Calculations on BiMgSiF9 in No. 161 with rev-vdW-DF2 yield a magnetic moment of 0.00 μB/atom. Calculations on AlTeBr in No. 61 with HSE06+D3 yield a heat of formation of -0.79 eV/atom. Calculations on MgMn(CN2)2 in R-3m with r2SCAN yield a K0 of 105 GPa. Calculations on NaYAg3Sc3Se8 in No. 166 with HSE06 yield a calculated VBM–CBM gap of 2.06 eV. With r2SCAN, we obtain for RaAg in No. 63 an α²F-weighted log-average phonon energy from r2SCAN of 6.0 meV and an electron–phonon coupling constant times mean square phonon energy of 14 meV². With r²SCANh, we obtain for TlScTe2 in No. 166 an electronic band gap (r2SCANh hybrid meta-GGA) of 0.65 eV. Calculations on the (10-1) surface of AgTe7 in C2 with r²SCAN+rVV10 (remark: may be polar) yield an E_surf of 0.31 J m⁻². Calculations on TlPb2BiAsF5 in No. 156 with HSE06 with spin-orbit coupling yield a linear-in-k spin-splitting parameter of the conduction band edge from HSE06 of 2.42 eV Å, a HSE06-calculated overall uniaxial share of spin polarisation at the conduction band edge of 50 %, a difference between the minimum direct gap and the fundamental gap (HSE06+SOC) of 0.00 eV, a HSE06 overall share of valence-band-edge spins along a single axis of 50 %, a ΔE_valley (VBM, HSE06) of 0.000 meV and a Rashba character of the spin texture around the conduction band minimum in HSE06 of 100 %.